Computed values

MgO(100) with 2 Cl substituted for each O at 0.7 per nm², from the bare surface, recoil ejection of MgCl from the surface, MgCl (bridging ligands included) given a 15.18 eV kick normal to and out of the surface, 4 Mg-O and 3 Cl-Mg bonds to the surface, Mg lying 2.45 Å below the top atom, 1.41 nm² lateral cell, 0 K, one MD run by r²SCAN molecular dynamics => local moment μ(MgCl) (within atomic spheres, t = 68.51 fs) 0.00 Bohr magnetons, local moment μ(MgCl) (within atomic spheres, t = 85.85 fs) 0.00 Bohr magnetons, local moment μ(MgCl) (within atomic spheres, t = 106.07 fs) 0.00 Bohr magnetons, local moment μ(MgCl) (within atomic spheres, t = 135.38 fs) 0.14 Bohr magnetons